r²SCAN gives B on Si's site next to Ge on Si's site in diamond cubic Si (Fd-3m) (charge -1, C3v symmetry, local vibrational mode: the 2nd highest of 2) a harmonic vibrational frequency of 567 1/cm, a harmonic frequency calculated in the 64-atom host supercell with one k-point of 547 1/cm and a harmonic vibrational frequency with the defect's ¹¹B replaced by ¹⁰B of 590 1/cm.
r²SCAN predicts that an H atom (of a hydroxyl; nearest O at 0.965 and 2.89 Å; its O has Ga at 1.96 Å (which has 5 O), Zn at 2.15 Å (5 O), In at 2.63 Å (4 O)) at interstitial H (charge -1; as a hydroxyl; nearest metals Ga at 2.5 Å, Zn at 2.7 Å, In at 3.0 Å, In at 3.2 Å and Zn at 3.6 Å) in glassy InGaZnO4 (remark: such values missed their lab check, which had only other elements; a learned potential made the glass; metals trap two of the electrons, and in HSE06 such forms are almost never as stable as charge +1; includes a lasting rearrangement of the glass) has a ²H quadrupole coupling constant C_Q of 0.307 MHz and an EFG asymmetry parameter η of 0.03.
a mean-field microkinetic model on rev-vdW-DF2 (worse than guessing on published processes) gives thermal ALD of WSi2 on Si-terminated tetragonal WSi2(112) from WCl6, then SiH2I2 (doses: 10 Pa for 2 s then 100 Pa for 10 s, with 5 s purges) (remark: this model missed its lab check; some by-products' volatility is assumed; saturation is unsure, as dense layers rebuild the surface; etching; that may be false, as this functional puts deposition too far uphill; the amount may depend on the film's assumed reach) a net number of Si atoms deposited per unit area per cycle at 400 °C of -0.44 atoms/nm² and a net number of W atoms deposited per unit area per cycle at 400 °C of -0.22 atoms/nm².
harmonic transition-state theory on rev-vdW-DF2 predicts that CNH2* → NH2* + C* on Mo(110) (remark: this method missed its lab check on barriers) has a log₁₀ of the forward rate constant k_f (s⁻¹) at 200 °C of 3.0, a log₁₀ of the forward rate constant k_f (s⁻¹) at 300 °C of 4.8, a log₁₀ of the forward rate constant k_f (s⁻¹) at 400 °C of 6.1 and a log10 of the reverse reaction rate per site in s⁻¹ at unit coverages and 300 °C of -2.8.
ωB97X-D3(BJ) predicts that gaseous Hf(NCO) (name: (isocyanato)hafnium) has a zero-point energy E_ZP of 0.348 eV, a lowest normal-mode frequency (harmonic) of 51 1/cm and a largest harmonic wavenumber of 2336 1/cm.
ωB97M-V//PBE0-D3(BJ) predicts that the gas-phase reaction AsH2(OiPr) → AsH3 + Me2CO (remark: not checked against measurements) has a one-step enthalpy of the transition state relative to the reactants at 298 K of 268.2 kJ mol⁻¹, a Gibbs activation energy of the one-step reaction at 298 K and 1 bar of 270 kJ mol⁻¹, a Gibbs activation energy of the one-step reaction at 500 K and 1 bar of 270 kJ mol⁻¹ and a Gibbs activation energy of the one-step reaction at 700 K and 1 bar of 271 kJ mol⁻¹.
RPBE on r2SCAN+rVV10 geometries gives one Hf atom on free-standing pristine monolayer 1T-SnS2 (remark: not checked against measurements; assumes that the spin changes freely) a cross-layer diffusion barrier from the global-minimum site of 3.78 eV.
HSE gives the C interstitial (C_i) in zinc-blende Ge0.5Si0.5 (F-43m) (remark: a lower state may be missing; this method missed its lab check on levels) a zero-phonon line for electron capture in charge state +1 of 0.80 eV, a relaxation energy E_rel (electron capture, initial charge +1) of 0.14 eV, an average phonon energy for electron capture in charge state +1 of 49 meV, a lower limit of the Huang-Rhys parameter for electron capture at q = +1 of 2.9, a classical ΔE_b for nonradiative electron capture at charge +1 of 0.75 eV and a luminescence peak if a centre of charge +1 captures an electron radiatively of 0.65 eV.
ωB97M-V//ωB97X-D3(BJ) predicts that gaseous SiCl3(OCH2CF3) (name: trichloro(2,2,2-trifluoroethoxy)silane) has an O 2p contribution to the orbital from which the electron is removed in vertical ionisation of 46 %, a Cl 3p contribution to the orbital from which the electron is removed in vertical ionisation of 41 %, a H 1s contribution to the orbital from which the electron is removed in vertical ionisation of 8 %, a C 2p contribution to the orbital from which the electron is removed in vertical ionisation of 4 % and a hole-orbital RMS radius (vertical ionisation) of 2.0 angstrom.
HSE06 (partly with r2SCAN force constants) + T-matrix and Boltzmann transport predicts that substitutional Si on the Al site (Si_Al) in aluminum nitride (AlN) (charge +1, no free-carrier scattering, averaged over directions) (remark: the same calculation in r2SCAN missed its lab check on dopants that give free carriers; the defect's scattering is probably a little low) has a lattice thermal conductivity at room temperature for a defect concentration of 1 × 10¹⁷ cm⁻³ of 340 W/m-K, a lattice thermal conductivity at room temperature for a defect concentration of 1 × 10¹⁸ cm⁻³ of 340 W/m-K, a κ_lat(300 K) at a defect concentration of 1×10¹⁹ cm⁻³ of 336 W/m-K, a lattice thermal conductivity κ_L (300 K, 1e20 defects/cm³) of 303 W/m-K and a 300 K lattice thermal conductivity at a defect density of 1E21 cm-3 of 193 W/m-K.
r2SCAN-D4//ωB97X-D3(BJ) gives the HfF2(OH) + OH dissociation channel of the isolated HfF2(OH)2 molecule (remark: not checked against measurements) a bond strength (BDE, 0 K) of 5.61 eV.
r2SCAN ΔSCF on r2SCAN+rVV10 geometries gives an O atom (bonded to H and C, and to Ru of the surface) of intact adsorbed iPrOH on clean (0001) surface of ruthenium (coverage 0.99 per nm²) an E_B(O 1s) (E_F = 0, calibrated to one experimental line) of 532.79 eV.
r2SCAN+rVV10//rev-vdW-DF2 predicts that the decomposition of adsorbed cyclic CH(SiH3)CHCHCHCH to adsorbed cyclopentadienyl and adsorbed SiH3 on the silicon-terminated (011) surface of RhSi in the MnP structure (axes ordered b < a < c) (remark: the same calculation in rev-vdW-DF2 missed its lab check; it probably has a faster way to split; only an estimate, as no saddle converged) has an E_TS relative to the gas-phase reactant of -1.67 eV.
ωB97M-V//ωB97X-D3(BJ) gives the gas-phase dissociative ionization e⁻ + GeH3(vinyl) → GeH3 + C2H3⁺ + 2 e⁻ (remark: not checked against measurements) a 0 K thermochemical limit for the reaction of 12.08 eV.
ωB97X-D3(BJ) predicts that the gas-phase proton-transfer reaction WCl5 + HI → WCl4I + HCl has an internuclear separation of the reacting W–Cl bond in the first reactant of 2.30 angstrom, a W–Cl Mayer bond order in the first reactant (reacting bond) of 1.10, a Hirshfeld stockholder charge of the first reactant's tungsten atom of 0.51 e, a R_H–I (reacting bond in reactant 2) of 1.61 angstrom and a H-I Mayer BO (reacting bond, reactant 2) of 0.99.
transition-state theory on ωB97M-V//r2SCAN+rVV10 predicts that the ligand transfer F* + SiCl3(CH3) → Cl* + SiFCl2(CH3), which hands Cl to a top Si atom (originally bonded to 3 O and 1 F) on α-cristobalite SiO2(101) with an F coverage of 4.9 nm⁻² (1.63 nm² cell) (remark: r2SCAN+rVV10 missed its lab check on barriers) has a base-10 logarithm of the forward rate per unoccupied site in s⁻¹, from the gas at 1 Torr, 150 °C of -19.9, a base-10 logarithm of the forward rate per unoccupied site in s⁻¹, from the gas at 1 Torr, 250 °C of -16.0, a base-10 logarithm of the forward rate per unoccupied site in s⁻¹, from the gas at 1 Torr, 350 °C of -13.3, a log10 k_ads→TS (s⁻¹) at 150 °C, adsorbed state as reactant of -12.8, a log10 k_ads→TS (s⁻¹) at 250 °C, adsorbed state as reactant of -8.1 and a log10 k_ads→TS (s⁻¹) at 350 °C, adsorbed state as reactant of -5.0.
ωB97M-V//r2SCAN+rVV10 gives HNMe2 adsorbed on fluorinated monoclinic HfO2(001), with 7.6 bridging F per nm² (coverage 0.95 per nm², intact) (remark: not checked against measurements; one of several forms of this termination; the surface is metastable, as it has a lower form) an E_ad (negative values indicate attraction to the surface) of -1.83 eV.
harmonic transition-state theory on r2SCAN+rVV10//rev-vdW-DF2 predicts that the reaction IrO(acac)* → Ir(acac)* + O* on Ir(211) (acac: acetylacetonate) (remark: the same calculation in rev-vdW-DF2 missed its lab check on barriers; the barrier may be too low, as DFT didn't follow the whole path) has a log₁₀ of the forward rate constant k_f (s⁻¹) at 200 °C of 6.4, a log₁₀ of the forward rate constant k_f (s⁻¹) at 300 °C of 7.6, a log₁₀ of the forward rate constant k_f (s⁻¹) at 400 °C of 8.4 and a log10 of the reverse reaction rate per site in s⁻¹ at unit coverages and 300 °C of 3.8.
r2SCAN-D4//PBE0-D3(BJ) predicts that the gas-phase reaction PH2 → PH + H has a DH_298 (bond dissociation enthalpy) of 320.7 kJ mol⁻¹.
r2SCAN+rVV10 predicts that the reaction Si2Cl6 → Si2Cl5* + Cl* on bare W(110) (1.13 nm² cell) has a d_TS(Cl–Si) of the bond cleaved in the reaction of 2.09 angstrom and a lower bound on the magnitude of the imaginary vibrational frequency at the transition state of 132 1/cm.
transition-state theory on ωB97M-V//r2SCAN+rVV10 predicts that the reaction N-H* + HfI4 → N-HfI3* + HI (first ligand exchange) on (0001) surface of β-Si3N4 covered by 6.0 NH2 and 6.0 NH per nm² (1.50 nm² cell) (remark: r2SCAN+rVV10 missed its lab check on barriers; a lower path may exist; the products lie above the transition state) has a log10 of the rate in s⁻¹ per unoccupied site for gas-phase reactant at 1 Torr crossing the barrier at 400 °C of 4.2.
transition-state theory on rev-vdW-DF2//r2SCAN+rVV10 gives the reaction [C5H7O2]* + Ru(tmm)(CO)3 → [C5H7O2]Ru(tmm)(CO)2* + CO (Ru(tmm)(CO)3 = tricarbonyl(trimethylenemethane)ruthenium) at a full inhibitor layer of acetylacetone (enol) (bound by Hacac + OH* → C5H7O2* + H2O; 3.0 per nm²), less one molecule per cell, on monoclinic ZrO2(-111), hydroxylated (4.5 bridging OH per nm²) (1.33 nm² cell, gas at 10 Pa) (remark: not checked against measurements; from a constrained structure, not a true saddle; the reference layer relaxed to a lower form; with estimated vibrations) a log10 of the rate constant from the adsorbed state in s⁻¹ at 250 °C of -10.0.
LC-ωPBE-D3(BJ)/SMD//B3LYP-D4 with no outer waters gives the conversion of singlet octahedral [Hf(OH)5(H2O)]⁻ to singlet trigonal bipyramidal [Hf(OH)5]⁻ in aqueous solution (balanced by liquid water) (remark: not checked against measurements) a ΔG° at 25 °C of 2.4 kJ mol⁻¹.
RPBE ΔSCF on r2SCAN+rVV10 geometries gives a surface Si atom (bonded to 3 Co, and to N and Si of the adsorbate; 0.2 Å above the adsorbate-free surface's top heavy atom) beside reacted SiH3(NiPr2) (split into C6H16NSi (on Co and Si) and H (on Co and Si)) on CoSi2(111) without adsorbates, its outer trilayer consisting of one Co plane between two Si planes (coverage 0.91 per nm²) (remark: its lab check passed, but had no case like this; other products may be lower) an E_B(Si 2p3/2) (E_F = 0, calibrated to one experimental line) of 99.46 eV and a XPS chemical shift of Si 2p3/2 from the substrate component of -0.03 eV.
rev-vdW-DF2 gives surface-bound SiBr2CH3 on silicon-terminated NbSi2(10-12) (remark: some starts fell apart, so it may be short-lived) a net Bader charge of the adsorbate of -0.42 e, a ΔΦ upon adsorption (1 adsorbate per 1.53 nm²) of -0.12 eV and a highest harmonic vibrational frequency of the adsorbate of 3028 1/cm.
rev-vdW-DF2 predicts that CH3CH(CH3)OH adsorbed on Co(0001) has a zero-point energy change on adsorption (ΔZPE) of 0.02 eV, a net Bader charge of the adsorbate of -0.01 e, a ΔΦ upon adsorption (1 adsorbate per 0.85 nm²) of -1.07 eV and a highest harmonic vibrational frequency of the adsorbate of 3523 1/cm.
LAK ΔSCF on r2SCAN geometries gives a Ga atom (with a share of the trapped electrons; neighbours O at 1.99, 2.02, 2.13 and 2.26 Å; nearest metal Ga at 2.45 Å; 1.45 Å from the defect) at an O vacancy (charge 0; the missing O was bonded to 3 Ga; nearest metals Ga at 1.4 Å, Ga at 1.5 Å, Ga at 2.3 Å, Ga at 3.2 Å and Ga at 3.6 Å) in glassy Ga2O3 (remark: not checked against measurements; a learned potential made the glass) a Ga 2p core-level shift (CLS) from the mean Ga binding energy in the pristine film of -0.57 eV.
PBE0-D3(BJ)//ωB97X-D3(BJ) predicts that the gas-phase dissociative ionization e⁻ + Si(O)H(OH) → SiH(OH)⁺ + O + 2 e⁻ (remark: not checked against measurements) has a 0 K thermochemical limit for the reaction of 14.76 eV.
LAK predicts that Ni2GeP (Pbcm) (r2SCAN structure, axes c < b < a) has a ballistic conductance per unit area across the (111) plane of 0.716 ×10¹⁵ S/m².
harmonic transition-state theory on optB88-vdW//rev-vdW-DF2 gives the loss of one O atom from adsorbed CO2 to the Al/Rh-terminated RhAl(110) surface, leaving CO* and O* (remark: the same calculation in rev-vdW-DF2 missed its lab check on barriers) a log₁₀ of the forward rate constant k_f (s⁻¹) at 200 °C of 9.4, a log₁₀ of the forward rate constant k_f (s⁻¹) at 300 °C of 10.1, a log₁₀ of the forward rate constant k_f (s⁻¹) at 400 °C of 10.7, a log10 of the reverse reaction rate per site in s⁻¹ at unit coverages and 300 °C of -1.7 and a log10 of the reaction probability per gas-surface collision at 300 °C of -1.5.
r2SCAN+rVV10 gives CF2 adsorbed on amorphous Al2O3 with 7.2 F per nm² (coverage 0.90 per nm², intact) (remark: one small patch, and a learned potential made the glass; the surface is metastable, as it has a lower form; at best metastable, as a reacted form is lower in r2SCAN+rVV10) a net Bader charge of the adsorbate of 0.01 e and a VL shift upon adsorption of -0.66 eV.
RPBE on r2SCAN+rVV10 geometries predicts that lone aluminum atom on a free-standing one-layer 1H-MoS2 membrane with a top-side S vacancy dimer (remark: not checked against measurements) has a ΔE‡ for downward passage through the sheet, relative to the landing site on the upper face of 2.85 eV and an out-of-plane diffusion barrier across the sheet from the bottom side, from the landing site of 2.65 eV.